First-principles data

At the PBEsol on rescaled r2SCAN geometries level, an unsupported 3.09-nm-thick nanosheet with (101) faces, made of Al3Os2 (space group #139) (51 atomic layers, both faces Al-terminated and cut 0.59 Å above the next Al layer, 300 K, current along [1-1-1]) (remark: not checked against measurements; functionals differ widely on its moments) shows a ballistic conductance normalised to width of 8.58 G₀/nm, a G_ballistic/A of 0.215 ×10¹⁵ S/m², an area-normalized ballistic conductance relative to bulk of 0.693 and a (σ/τ)/(σ/τ)_bulk at equal constant τ of 0.485.

According to r²SCAN, an unsupported 0.66-nm-thick nanosheet with (112) faces, made of niobium phosphide (NbP) (space group #109) (6 atomic layers, unlike faces with the top one Nb-terminated, with 3.4 O atoms/nm² adsorbed in an ordered layer on the top face, 300 K, current along [1-10]) (remark: not checked against measurements) has a ballistic conductance normalised to width of 1.91 G₀/nm, a G_ballistic/A of 0.225 ×10¹⁵ S/m², an area-normalized ballistic conductance relative to bulk of 3.41 and a (σ/τ)/(σ/τ)_bulk at equal constant τ of 1.13.

According to PBEsol on rescaled r2SCAN geometries, an unsupported 3.07-nm-thick nanosheet with (111) faces, made of scandium trialuminide (Al3Sc) (space group #221) (13 atomic layers, with 3.5 O atoms/nm² adsorbed in an ordered layer on the top face, 300 K, current along [1-21]) (remark: not checked against measurements) has a ballistic-limit G/W (chemical potential shift Δμ = -0.2 eV) of 15.5 G₀/nm, a ballistic-limit G/W (chemical potential shift Δμ = -0.1 eV) of 14.7 G₀/nm, a ballistic-limit G/W (chemical potential shift Δμ = +0.1 eV) of 14.1 G₀/nm and a ballistic-limit G/W (chemical potential shift Δμ = +0.2 eV) of 14.3 G₀/nm.

At the r²SCAN level, an unsupported 2.99-nm-thick nanosheet with (10-10) faces, made of Al3Pt2 (space group #164) (25 atomic layers, both faces Al-terminated, 300 K, current along [0001]) (remark: not checked against measurements) shows a ballistic-limit G/W (chemical potential shift Δμ = -0.2 eV) of 11.7 G₀/nm, a ballistic-limit G/W (chemical potential shift Δμ = -0.1 eV) of 10.7 G₀/nm, a ballistic-limit G/W (chemical potential shift Δμ = +0.1 eV) of 9.50 G₀/nm and a ballistic-limit G/W (chemical potential shift Δμ = +0.2 eV) of 9.02 G₀/nm.

At the r²SCAN level, a free-standing 1.18 nm thick (111) film of Mo (space group Im-3m) (13 atomic layers, with 5.8 Cl atoms/nm² adsorbed in an ordered layer on the top face, 300 K, current along [1-21]) (remark: not checked against measurements) shows a ballistic conductance normalised to width of 6.40 G₀/nm, a G_ballistic/A of 0.419 ×10¹⁵ S/m², an area-normalized ballistic conductance relative to bulk of 0.351, a (σ/τ)/(σ/τ)_bulk at equal constant τ of 0.117 and a ballistic conductance normalised by that of the bare film for the same transport direction of 0.886.

According to RPBE on rescaled r2SCAN geometries, an unsupported 3.05-nm-thick nanosheet with (112) faces, made of HfAl3 (space group #139) (D022 structure, 13 atomic layers, 300 K, current along [1-10]) (remark: not checked against measurements) has a ballistic-limit G/W (chemical potential shift Δμ = -0.2 eV) of 12.7 G₀/nm, a ballistic-limit G/W (chemical potential shift Δμ = -0.1 eV) of 12.3 G₀/nm, a ballistic-limit G/W (chemical potential shift Δμ = +0.1 eV) of 11.2 G₀/nm and a ballistic-limit G/W (chemical potential shift Δμ = +0.2 eV) of 10.7 G₀/nm.

According to r²SCAN, an unsupported 0.42-nm-thick nanosheet with (110) faces, made of AlOs (space group #221) (2 atomic layers, 300 K, current along [001]) (remark: not checked against measurements) has a ballistic-limit G/W (chemical potential shift Δμ = -0.2 eV) of 8.62 G₀/nm, a ballistic-limit G/W (chemical potential shift Δμ = -0.1 eV) of 8.35 G₀/nm, a ballistic-limit G/W (chemical potential shift Δμ = +0.1 eV) of 8.10 G₀/nm and a ballistic-limit G/W (chemical potential shift Δμ = +0.2 eV) of 7.61 G₀/nm.

At the RPBE on rescaled r2SCAN geometries level, an unsupported 1.08-nm-thick nanosheet with (001) faces, made of zirconium trialuminide (Al3Zr) (space group #139) (D023 structure, 7 atomic layers, both faces Al-terminated and cut 2.14 Å above the next Al/Zr layer, 300 K, current along [010]) (remark: not checked against measurements) shows a ballistic conductance normalised to width of 7.88 G₀/nm, a G_ballistic/A of 0.561 ×10¹⁵ S/m², an area-normalized ballistic conductance relative to bulk of 1.31 and a (σ/τ)/(σ/τ)_bulk at equal constant τ of 1.19.

According to r²SCAN, an unsupported 1.82-nm-thick nanosheet with (111) faces, made of niobium (Nb) (space group #229) (19 atomic layers, 300 K, current along [10-1]) (remark: not checked against measurements; magnetic here, unlike the bulk, perhaps spuriously; functionals differ widely on its moments) has a ballistic-limit G/W (chemical potential shift Δμ = -0.2 eV) of 19.0 G₀/nm, a ballistic-limit G/W (chemical potential shift Δμ = -0.1 eV) of 16.5 G₀/nm, a ballistic-limit G/W (chemical potential shift Δμ = +0.1 eV) of 13.8 G₀/nm and a ballistic-limit G/W (chemical potential shift Δμ = +0.2 eV) of 12.5 G₀/nm.

According to r²SCAN, an unsupported 1.13-nm-thick nanosheet with (10-11) faces, made of niobium disilicide (NbSi2) (space group #180) (29 atomic layers, both faces Si-terminated and cut 0.67 Å above the next Si layer, 300 K, current along [11-2-3]) (remark: not checked against measurements; partly reconstructed from the ideal cut) has a ballistic-limit G/W (chemical potential shift Δμ = -0.2 eV) of 2.70 G₀/nm, a ballistic-limit G/W (chemical potential shift Δμ = -0.1 eV) of 3.01 G₀/nm, a ballistic-limit G/W (chemical potential shift Δμ = +0.1 eV) of 3.74 G₀/nm and a ballistic-limit G/W (chemical potential shift Δμ = +0.2 eV) of 3.17 G₀/nm.

At the PBEsol on rescaled r2SCAN geometries level, a free-standing 0.19 nm thick (0001) film of Pd2Si (space group P-62m) (1 atomic layer, both faces Pd/Si-terminated and cut 1.75 Å above the next Pd/Si layer, 300 K, current along [11-20]) (remark: not checked against measurements) shows a ballistic-limit G/W (chemical potential shift Δμ = +0.1 eV) of 3.91 G₀/nm.

According to RPBE on rescaled PBEsol geometries, an unsupported 0.68-nm-thick nanosheet with (111) faces, made of platinum (Pt) (space group #225) (3 atomic layers, with 7.5 O atoms/nm² adsorbed in an ordered layer on the top face, 300 K, current along [10-1]) (remark: not checked against measurements) has a ballistic-limit G/W (chemical potential shift Δμ = -0.2 eV) of 10.7 G₀/nm, a ballistic-limit G/W (chemical potential shift Δμ = -0.1 eV) of 8.42 G₀/nm, a ballistic-limit G/W (chemical potential shift Δμ = +0.1 eV) of 9.36 G₀/nm and a ballistic-limit G/W (chemical potential shift Δμ = +0.2 eV) of 8.77 G₀/nm.